Calculated properties

Task: estimate the B2GP-PLYP-D3(BJ)//ωB97X-D3(BJ) result for the gas-phase dissociative ionization e⁻ + TiMe2 → TiMe⁺ + CH3 + 2 e⁻ (remark: not checked against measurements).
Answer: thermochemical onset at 0 K 8.97 eV

Task: estimate the ωB97M-V//ωB97X-D3(BJ) result for the gas-phase dissociative ionization e⁻ + SiF2(NEtMe) → SiF2 + NEtMe⁺ (rearranged) + 2 e⁻ (remark: not checked against measurements).
Answer: thermochemical onset at 0 K 7.02 eV

Task: estimate the B2GP-PLYP-D3(BJ)//ωB97X-D3(BJ) result for Br⁺ fragment ion production via e⁻ + CHBrI → CHI + Br⁺ + 2e⁻ in the gas phase (remark: not checked against measurements; a ground state's spin is unsure).
Answer: thermochemical onset at 0 K 14.78 eV

Q: What does B2GP-PLYP-D3(BJ)//ωB97X-D3(BJ) give for the gas-phase ion-pair formation e⁻ + Fe(CO)4(CNMe) → Fe(CO)3(CNMe)⁻ + CO⁺ + e⁻ (CNMe: methyl isocyanide) (remark: not checked against measurements; the double hybrid and the other functionals disagree; spin-contaminated)?
A: The thermochemical onset at 0 K is 16.22 eV.

Task: estimate the ωB97M-V//ωB97X-D3(BJ) result for the gas-phase dissociative ionization e⁻ + Hf(NEt2)3 → Hf(NEt2)2 + NEt2⁺ (rearranged) + 2 e⁻ (remark: not checked against measurements).
Answer: thermochemical onset at 0 K 8.92 eV

Task: estimate the r2SCAN-D4//ωB97X-D3(BJ) result for the gas-phase dissociative ionization e⁻ + GaH2(NH2) → GaH2⁺ + NH2 + 2 e⁻ (remark: not checked against measurements).
Answer: thermochemical onset at 0 K 10.96 eV

Q: What does ωB97M-V//ωB97X-D3(BJ) give for the gas-phase dissociative ionization e⁻ + ReO3Me → ReO2Me + O⁺ + 2 e⁻ (remark: not checked against measurements)?
A: The thermochemical onset at 0 K is 20.13 eV.

Task: estimate the PBE0-D3(BJ)//ωB97X-D3(BJ) result for the gas-phase dissociative electron attachment e⁻ + PCl2(NHMe) → PCl2⁻ + NHMe (remark: not checked against measurements).
Answer: thermochemical onset at 0 K 1.70 eV

Task: estimate the r2SCAN-D4//ωB97X-D3(BJ) result for the gas-phase dissociative electron attachment e⁻ + Mo(allyl)2 → Mo(allyl)⁻ + allyl (remark: not checked against measurements; a ground state's spin is unsure).
Answer: thermochemical onset at 0 K 2.37 eV

Q: What does CCSD(T)//ωB97X-D3(BJ) give for the formation of the GeH<sub>2</sub>Cl⁺/F⁻ ion pair in electron collisions with free GeH<sub>2</sub>FCl molecules (remark: not checked against measurements)?
A: The thermochemical onset at 0 K is 10.07 eV.

Task: estimate the B2GP-PLYP-D3(BJ)//ωB97X-D3(BJ) result for the gas-phase dissociative ionization e⁻ + SeCl(OiPr) → Se(OiPr)⁺ + Cl + 2 e⁻ (remark: not checked against measurements).
Answer: thermochemical onset at 0 K 10.85 eV

Q: What does r2SCAN-D4//ωB97X-D3(BJ) give for the gas-phase dissociative ionization e⁻ + InMeI2 → InMeI⁺ + I + 2 e⁻ (remark: not checked against measurements)?
A: The thermochemical onset at 0 K is 9.53 eV.

Q: What does CCSD(T)//ωB97X-D3(BJ) give for the gas-phase dissociative electron attachment e⁻ + MoHCl4 → MoCl4 + H⁻ (remark: not checked against measurements)?
A: The thermochemical onset at 0 K is 0.62 eV.

Q: What does B2GP-PLYP-D3(BJ)//ωB97X-D3(BJ) give for the gas-phase dissociative electron attachment e⁻ + RhCp(cod) → Rh(cod) + Cp⁻ (cod: 1,5-cyclooctadiene) (remark: not checked against measurements)?
A: The thermochemical onset at 0 K is 2.47 eV.

Task: estimate the CCSD(T)//ωB97X-D3(BJ) result for the gas-phase dissociative ionization e⁻ + SeHEt → SeH + C2H5⁺ + 2 e⁻ (remark: not checked against measurements).
Answer: thermochemical onset at 0 K 10.70 eV

Q: What does CCSD(T)//ωB97X-D3(BJ) give for the gas-phase dissociative ionization e⁻ + InH2Me → InHMe⁺ + H + 2 e⁻ (remark: not checked against measurements)?
A: The thermochemical onset at 0 K is 9.27 eV.

Q: What does ωB97M-V//ωB97X-D3(BJ) give for the gas-phase dissociative ionization e⁻ + RuH2(PF3)3 → RuH2(PF3)2 + PF3⁺ + 2 e⁻ (remark: not checked against measurements)?
A: The thermochemical onset at 0 K is 13.13 eV.

Q: What does PBE0-D3(BJ)//ωB97X-D3(BJ) give for the gas-phase dissociative ionization e⁻ + PHCl → PCl + H⁺ + 2 e⁻ (remark: not checked against measurements)?
A: The thermochemical onset at 0 K is 16.60 eV.

Q: What does ωB97M-V//ωB97X-D3(BJ) give for the gas-phase dissociative electron attachment e⁻ + MoO2Me → MoO2⁻ + CH3 (remark: not checked against measurements)?
A: The thermochemical onset at 0 K is 0.91 eV.

Q: What does CCSD(T)//ωB97X-D3(BJ) give for the gas-phase ion-pair formation e⁻ + InEt2Cl → InEtCl⁻ + C2H5⁺ + e⁻ (remark: not checked against measurements)?
A: The thermochemical onset at 0 K is 8.43 eV.

Q: What does PBE0-D3(BJ)//ωB97X-D3(BJ) give for the gas-phase dissociative electron attachment e⁻ + HfF4(NMe3) → HfF3(NMe3)⁻ + F (remark: not checked against measurements)?
A: The thermochemical onset at 0 K is 6.49 eV.

Q: What does r2SCAN-D4//ωB97X-D3(BJ) give for the gas-phase ion-pair formation e⁻ + tBu-dad → (CH3)3CNCH⁺ + (CH3)3CNCH⁻ + e⁻ (parent molecule: 1,4-di-tert-butyl-1,4-diazabutadiene) (remark: not checked against measurements)?
A: The thermochemical onset at 0 K is 9.26 eV.

Task: estimate the B2GP-PLYP-D3(BJ)//ωB97X-D3(BJ) result for the gas-phase dissociative electron attachment e⁻ + ZnCl(hmds) → Zn(hmds) + Cl⁻ (hmds: bis(trimethylsilyl)amido) (remark: not checked against measurements).
Answer: thermochemical onset at 0 K 1.06 eV

Task: estimate the r2SCAN-D4//ωB97X-D3(BJ) result for BI<sub>2</sub>⁻ formation by electron attachment to gas-phase BBrI<sub>2</sub> with loss of a neutral bromine atom (remark: not checked against measurements).
Answer: thermochemical onset at 0 K 2.37 eV

Task: estimate the r2SCAN-D4//ωB97X-D3(BJ) result for the gas-phase dissociative ionization e⁻ + B(CH2Ph)Cl2 → B(CH2Ph)Cl + Cl⁺ + 2 e⁻ (remark: not checked against measurements).
Answer: thermochemical onset at 0 K 18.11 eV

Task: estimate the B2GP-PLYP-D3(BJ)//ωB97X-D3(BJ) result for B(CO)⁻ formation by electron attachment to gas-phase BH(CO) with loss of a neutral hydrogen atom (remark: not checked against measurements).
Answer: thermochemical onset at 0 K 2.69 eV

Task: estimate the CCSD(T)//ωB97X-D3(BJ) result for the gas-phase ion-pair formation e⁻ + GeH2Me → GeH2⁺ (as loosely held pieces) + CH3⁻ + e⁻ (remark: not checked against measurements).
Answer: thermochemical onset at 0 K 10.97 eV

Task: estimate the r2SCAN-D4//ωB97X-D3(BJ) result for the gas-phase dissociative electron attachment e⁻ + GaMe2(CH2tBu) → GaMe(CH2tBu)⁻ + CH3 (remark: not checked against measurements).
Answer: thermochemical onset at 0 K 1.95 eV

Q: What does PBE0-D3(BJ)//ωB97X-D3(BJ) give for dissociative electron attachment to gas-phase HfCl(OH) producing HfCl⁻ and OH (remark: not checked against measurements; the spin-orbit correction may lower a closed shell slightly too much)?
A: The thermochemical onset at 0 K is 5.09 eV.

Task: estimate the B2GP-PLYP-D3(BJ)//ωB97X-D3(BJ) result for the gas-phase dissociative ionization e⁻ + TaCl2(NMe2) → TaCl(NMe2) + Cl⁺ + 2 e⁻ (remark: not checked against measurements; a ground state's spin is unsure).
Answer: thermochemical onset at 0 K 17.81 eV

Q: What does B2GP-PLYP-D3(BJ)//ωB97X-D3(BJ) give for the gas-phase ion-pair formation e⁻ + Cu(nacnac)(PH3) → Cu(PH3)⁻ (as loosely held pieces) + nacnac⁺ (rearranged) + e⁻ (nacnac: N,N'-dimethyl-2,4-pentanediiminato) (remark: not checked against measurements)?
A: The thermochemical onset at 0 K is 8.09 eV.

Q: What does r2SCAN-D4//ωB97X-D3(BJ) give for the formation of the SnF⁺/O⁻ ion pair in electron collisions with free SnOF molecules (remark: not checked against measurements)?
A: The thermochemical onset at 0 K is 9.46 eV.